First-principles data

According to r2SCAN+rVV10, CsTlVS3 (space group P-1) has an electron mass (at 10° from [1−1−1]) of 2.0 m_e, an electron mass (at 18° from [1−11]) of 4.3 m_e and an electron mass (at 16° from [110]) of 7.4 m_e.